Calculated properties

crystal & space group & theory & result \\
\hline
AuNi$_{4}$ & I4/m, #87 & r2SCAN & Fermi-level DOS including spin-orbit effects 1.31 per eV per atom \\
AlInAu$_{2}$ & R$\bar{3}$m, #166 & r2SCAN & Fermi-level DOS including spin-orbit effects 0.35 per eV per atom \\
Ga$_{5}$Pt$_{2}$Ti$_{4}$ & P2/m, #10 & r2SCAN & Fermi-level DOS including spin-orbit effects 0.34 per eV per atom \\
AuPdRhV & P4mm, #99 & r2SCAN & Fermi-level DOS including spin-orbit effects 0.67 per eV per atom \\
MgSb$_{3}$ & Cmcm, #63 & r2SCAN+rVV10 & Fermi-level DOS including spin-orbit effects 0.54 per eV per atom \\
Ir$_{3}$ZrHf$_{2}$ & Cmmm, #65 & r2SCAN & Fermi-level DOS including spin-orbit effects 0.66 per eV per atom; cohesion energy calculated with SO coupling 7.06 eV atom⁻¹ \\
ZrBiO$_{4}$ & Cmmm, #65 & r2SCAN & Fermi-level DOS including spin-orbit effects 0.24 per eV per atom \\
Al$_{3}$Pt$_{4}$ScSr$_{2}$ & P$\bar{4}$m2, #115 & r2SCAN & Fermi-level DOS including spin-orbit effects 0.52 per eV per atom \\
Au$_{6}$HfMg$_{5}$ & Immm, #71 & r2SCAN & Fermi-level DOS including spin-orbit effects 0.33 per eV per atom \\
BiGa$_{2}$Sr$_{5}$ & I4/mcm, #140 & r2SCAN & Fermi-level DOS including spin-orbit effects 0.38 per eV per atom \\
Al$_{3}$PtIr$_{2}$Zr$_{3}$ & P$\bar{6}$2m, #189 & r2SCAN & Fermi-level DOS including spin-orbit effects 0.44 per eV per atom; cohesion energy calculated with SO coupling 6.11 eV atom⁻¹ \\
Y$_{2}$LaSb$_{2}$ & P4/mbm, #127 & r2SCAN+rVV10 & Fermi-level DOS including spin-orbit effects 0.39 per eV per atom \\
Zn$_{2}$AuAg$_{3}$ & C2/m, #12 & r2SCAN & Fermi-level DOS including spin-orbit effects 0.28 per eV per atom \\
Y3PdPtAgIn3 & P-6 & r2SCAN & Fermi-level DOS including spin-orbit effects 0.49 per eV per atom \\
Ag$_{3}$TeS$_{4}$ & I$\bar{4}$2m, #121 & r2SCAN+rVV10 & Fermi-level DOS including spin-orbit effects 0.42 per eV per atom \\
PtRh$_{2}$Ru & P4/mmm, #123 & r2SCAN & Fermi-level DOS including spin-orbit effects 0.97 per eV per atom; cohesion energy calculated with SO coupling 5.48 eV atom⁻¹ \\